First-principles data

| formula | space group | case | theory | result |
|---|---|---|---|---|
| Ba₃Al₃P₅ | R3̄c | CB electrons | HSE06 | highest power factor over relaxation time (300 K) 6.4 ×10¹⁰ W/(m K² s); highest power factor over relaxation time (600 K) 8.2 ×10¹⁰ W/(m K² s); highest power factor over relaxation time (900 K) 9.2 ×10¹⁰ W/(m K² s) |
| BaNi₂Al₉ | P6/mmm | - | r²SCAN | root mean square Fermi speed 0.58 ×10⁶ m/s; coupling weighted logarithmic mean phonon energy 19 meV; coupling weighted root mean square phonon energy 24 meV; lambda times mean square phonon energy 250 meV²; phonon energy below which half of lambda lies 22 meV; highest phonon energy 57 meV |